Simulation summary

Compound & Symmetry & Case & Theory & Remark & Result \\
\hline
OH-terminated α-cristobalite SiO$_{2}$(101) bearing 4.9 single Si–OH groups per square nanometer & - & N atom (in CuH3N2; bonded to H, N and Cu) of the adsorbed product of the step O-Cu(hfac)* + N2H4 → O-Cu(NHNH2)* + Hhfac (earlier: Cu(hfac)2 binds at O-H and loses hfac as Hhfac), θ = 0.61 nm⁻² & r2SCAN on r2SCAN+rVV10 geometries & the product may have lower forms; less sure, as electrons probably drifted into a level that the hole pulls down & final-state partial charge on N from Bader analysis, including the charge of the core hole -0.79 e; local spin moment of N in the presence of the core hole 0.15 μB; adsorbate's uptake of Bader electrons in response to core ionisation (overstates the charge transfer) 0.26 \\
thermal ALD of Mo on Mo(111) using sequential pulses of Cp2MoH2, O$_{2}$ and H$_{2}$ & - & doses: 10 Pa for 2 s then 100 Pa for 10 s then 100 Pa for 10 s, with 5 s purges & a mean-field microkinetic model on optB88-vdW//rev-vdW-DF2 (worse than guessing on published processes) & this model missed its lab check; the precursor already loosens a ligand as it lands; the model has no sink for the precursor's carbon, so any that stays limits growth; saturation is unsure, as dense layers rebuild the surface; no growth of Mo, with solid MoO2 favoured; that may be false, as this functional puts deposition too far uphill & net growth per cycle of molybdenum at a deposition temperature of 100 °C 0.00 atoms/nm²; net growth per cycle of molybdenum at a deposition temperature of 200 °C 0.00 atoms/nm² \\
MgO & Fm-3m & B on Mg's site next to interstitial H, charge +1, spin 1/2, about Cs symmetry, nucleus: Mg with 6 O at 2.07 to 2.12 Å, 4.69 Å from the atom with the most spin & r2SCAN on HSE06 geometries & this charge is never the stable one & e²qQ/h for ²⁵Mg 2.93 MHz; net unpaired spin inside the atomic Voronoi polyhedron 0.014 electrons \\
Ge-substituted ZnO in the rocksalt structure (cation-site occupancy: 4.17% Ge, 4.17% compensating vacancies) & - & no applied stress, one SQS realization with cell contents Zn$_{44}$Ge$_{2}$O$_{48}$ & r2SCAN+rVV10 & - & average Bader charge of Zn 1.34 e; average Bader charge of Ge 2.48 e; average Bader charge of O -1.33 e \\